Na2PrErTe4 (P2/m, monoclinic) | r2SCAN+rVV10 | average volume per atom 32 Å³/atom
LaScAgGa (F-43m, cubic) | r2SCAN | average volume per atom 24 Å³/atom
vanadium oxydifluoride (P1, triclinic) | r2SCAN+U | average volume per atom 12 Å³/atom
Tl3PrY2Te6 (C2/m, monoclinic) | r2SCAN+rVV10 | average volume per atom 35 Å³/atom